Computed values

With DFT (r2SCAN), we obtain for MnNi2PdPt in P21/m an EFG tensor eigenvalue V_zz for Pt of -2.85 ×10²¹ V/m² and a η_Q(Pt) of 0.63. Calculations on Ca4Ag5Au2 in P2/m with DFT (r2SCAN) yield an EFG tensor eigenvalue V_zz for Au of 24.8 ×10²¹ V/m², a η_Q(Au) of 0.27, a magnitude of C_Q(Au) of 328 MHz and a highest Au NQR frequency of 166 MHz. Calculations on RbAuGeSe3 in C2/m, monoclinic with r²SCAN+rVV10 yield an EFG tensor eigenvalue V_zz for Au of -51.0 ×10²¹ V/m² and a η_Q(Au) of 0.03. With DFT (r2SCAN), we obtain for Ce2Ni3Os in R-3m, rhombohedral an EFG tensor eigenvalue V_zz for Os of -33.5 ×10²¹ V/m² and a η_Q(Os) of 0.00. Calculations on Hf4AuSiC2 in P-6m2, hexagonal with DFT (r2SCAN) yield an EFG tensor eigenvalue V_zz for Au of -44.2 ×10²¹ V/m², a η_Q(Au) of 0.00, a magnitude of C_Q(Au) of 585 MHz and a highest Au NQR frequency of 293 MHz. With DFT (r2SCAN), we obtain for Ba2Pd6AuB in R-3m, rhombohedral an EFG tensor eigenvalue V_zz for Ba of -0.16 ×10²¹ V/m², a magnitude of C_Q(Ba) of 0.887 MHz and a highest Ba NQR frequency of 0.444 MHz. With DFT (r2SCAN), we obtain for Sc5Ir4Au in P4/mmm, tetragonal an EFG tensor eigenvalue V_zz for Au of 6.50 ×10²¹ V/m², a η_Q(Au) of 0.00, a magnitude of C_Q(Au) of 86.0 MHz and a highest Au NQR frequency of 43.0 MHz. Calculations on MoNi2Ir in I-4m2 with DFT (r2SCAN) yield an EFG tensor eigenvalue V_zz for Mo of -0.72 ×10²¹ V/m², a magnitude of C_Q(Mo) of 0.381 MHz, a highest Mo NQR frequency of 0.114 MHz, an EFG tensor eigenvalue V_zz for Ir of -4.63 ×10²¹ V/m² and a η_Q(Ir) of 0.00. With DFT (r2SCAN), we obtain for Sr5AuP in P21/m, monoclinic an EFG tensor eigenvalue V_zz for Au of -16.6 ×10²¹ V/m², a η_Q(Au) of 0.34, a magnitude of C_Q(Au) of 220 MHz and a highest Au NQR frequency of 112 MHz. With DFT (r2SCAN), we obtain for BaSrGa in C2/m, monoclinic an EFG tensor eigenvalue V_zz for Ba of 6.54 ×10²¹ V/m², a η_Q(Ba) of 0.67, a magnitude of C_Q(Ba) of 37.3 MHz, a highest Ba NQR frequency of 20.0 MHz, an EFG tensor eigenvalue V_zz for Sr of -1.40 ×10²¹ V/m² and a η_Q(Sr) of 0.51. With DFT (r2SCAN), we obtain for TiMnCo2Ir2Ga2 in P-4m2, tetragonal an EFG tensor eigenvalue V_zz for Ir of -6.14 ×10²¹ V/m², a η_Q(Ir) of 0.61, a magnitude of C_Q(Ir) of 121 MHz and a highest Ir NQR frequency of 64.2 MHz. Calculations on Mg4Pd7Au in P-1, triclinic with DFT (r2SCAN) yield an EFG tensor eigenvalue V_zz for Au of 13.6 ×10²¹ V/m², a η_Q(Au) of 0.41, a magnitude of C_Q(Au) of 180 MHz and a highest Au NQR frequency of 92.7 MHz.